Calculated properties

Formula & Symmetry & Case & Method & n-type zT_max at 900 K with κ_lat extrapolated from 300 K \\
\hline
Y2Bi4O8Te & P4/mmm & temperature: 300 & derived from AMSET without the carriers' screening of phonons (r2SCAN's bands fitted to HSE06's, with spin-orbit coupling), and from the phonons' Boltzmann equation (r2SCAN) & 0.19 \\
Rb2BaPb2UO9 & P-3c1 & temperature: 900, bands: hse06, carriers: electrons, doping: 19 & derived from AMSET without the carriers' screening of phonons (r2SCAN's bands fitted to HSE06's, with spin-orbit coupling), and from the phonons' Boltzmann equation (r2SCAN) & 0.19 \\
KBaBiUO7 & Imma & temperature: 300 & derived from AMSET without the carriers' screening of phonons (r2SCAN's bands fitted to HSE06's, with spin-orbit coupling), and from the phonons' Boltzmann equation (r2SCAN) & 0.63 \\
Sr4PtAs2 & I-42d & temperature: 300 & derived from AMSET without the carriers' screening of phonons (r2SCAN's bands fitted to HSE06's, with spin-orbit coupling), and from the phonons' Boltzmann equation (r2SCAN+rVV10) & 1.28 \\
Lu2Mo4O15 & P21/c & - & derived from AMSET without the carriers' screening of phonons (r2SCAN's bands fitted to HSE06's, with spin-orbit coupling), and from the phonons' Boltzmann equation (r2SCAN) & 0.020 \\
La2MoO6 & I41/acd & - & derived from AMSET without the carriers' screening of phonons (r2SCAN's bands fitted to HSE06's, with spin-orbit coupling), and from the phonons' Boltzmann equation (r2SCAN) & 0.060 \\
BaPo & P63/mmc & temperature: 900, bands: hse06, carriers: electrons, doping: 19 & derived from AMSET without the carriers' screening of phonons (r2SCAN's bands fitted to HSE06's, with spin-orbit coupling), and from the phonons' Boltzmann equation (r2SCAN+rVV10) & 0.83 \\
Zn2Te3O8 & C2/c & temperature: 300 & derived from AMSET without the carriers' screening of phonons (r2SCAN's bands fitted to HSE06's, with spin-orbit coupling), and from the phonons' Boltzmann equation (r2SCAN) & 0.24 \\
RaLa2ZnTe5 & I4/mcm & temperature: 300 & derived from AMSET without the carriers' screening of phonons (r2SCAN's bands fitted to HSE06's, with spin-orbit coupling), and from the phonons' Boltzmann equation (r2SCAN) & 0.75 \\
TaCu3Po4 & P-43m & temperature: 300 & derived from AMSET without the carriers' screening of phonons (r2SCAN's bands fitted to HSE06's, with spin-orbit coupling), and from the phonons' Boltzmann equation (r2SCAN) & 2.45 \\
Cu4CdZnO8 & I-4 & temperature: 300 & derived from AMSET without the carriers' screening of phonons (r2SCAN's bands fitted to HSE06's, with spin-orbit coupling), and from the phonons' Boltzmann equation (r2SCAN) & 0.51 \\
Mg6As3P & P42/nmc & - & derived from AMSET without the carriers' screening of phonons (r2SCAN's bands fitted to HSE06's, with spin-orbit coupling), and from the phonons' Boltzmann equation (r2SCAN+rVV10) & 0.38 \\
LiMoO2 & F-43m & - & derived from AMSET without the carriers' screening of phonons (r2SCAN's bands fitted to HSE06's, with spin-orbit coupling), and from the phonons' Boltzmann equation (r2SCAN) & 0.13 \\
CaPb2SnTe4 & R-3m & temperature: 900, bands: hse06, carriers: electrons, doping: 19 & derived from AMSET without the carriers' screening of phonons (r2SCAN's bands fitted to HSE06's, with spin-orbit coupling), and from the phonons' Boltzmann equation (r2SCAN) & 0.55 \\
SnGeSeS & Pmc21 & temperature: 300 & derived from AMSET without the carriers' screening of phonons (r2SCAN's bands fitted to HSE06's, with spin-orbit coupling), and from the phonons' Boltzmann equation (r2SCAN+rVV10) & 1.42 \\
Mo4SiO8 & F-43m & temperature: 300 & derived from AMSET without the carriers' screening of phonons (r2SCAN's bands fitted to HSE06's, with spin-orbit coupling), and from the phonons' Boltzmann equation (r2SCAN) & 0.12 \\
Sr2BiI & Fd-3m & temperature: 900, bands: hse06, carriers: electrons, doping: 19 & derived from AMSET without the carriers' screening of phonons (r2SCAN's bands fitted to HSE06's, with spin-orbit coupling), and from the phonons' Boltzmann equation (r2SCAN+rVV10) & 1.09 \\
Cu4TiSe4 & R3m & temperature: 300 & derived from AMSET without the carriers' screening of phonons (r2SCAN's bands fitted to HSE06's, with spin-orbit coupling), and from the phonons' Boltzmann equation (r2SCAN) & 1.31 \\
MoO3 (molybdic anhydride) & R-3 & temperature: 300 & derived from AMSET without the carriers' screening of phonons (r2SCAN's bands fitted to HSE06's, with spin-orbit coupling), and from the phonons' Boltzmann equation (r2SCAN) & 0.49 \\
Zn2SnSiAs4 & I-42m & temperature: 300 & derived from AMSET without the carriers' screening of phonons (r2SCAN's bands fitted to HSE06's, with spin-orbit coupling), and from the phonons' Boltzmann equation (r2SCAN+rVV10) & 0.51 \\
Bi2In4S9 & P21/m & - & derived from AMSET without the carriers' screening of phonons (r2SCAN's bands fitted to HSE06's, with spin-orbit coupling), and from the phonons' Boltzmann equation (r2SCAN+rVV10) & 0.48 \\
YAgCu4O8 & I-4 & temperature: 300 & derived from AMSET without the carriers' screening of phonons (r2SCAN's bands fitted to HSE06's, with spin-orbit coupling), and from the phonons' Boltzmann equation (r2SCAN) & 0.44 \\
TlCuHfS3 & Pnma & - & derived from AMSET without the carriers' screening of phonons (r2SCAN's bands fitted to HSE06's, with spin-orbit coupling), and from the phonons' Boltzmann equation (r2SCAN) & 0.98 \\
RbBaYWO6 & F-43m & temperature: 300 & derived from AMSET without the carriers' screening of phonons (r2SCAN's bands fitted to HSE06's, with spin-orbit coupling), and from the phonons' Boltzmann equation (r2SCAN) & 0.6 \\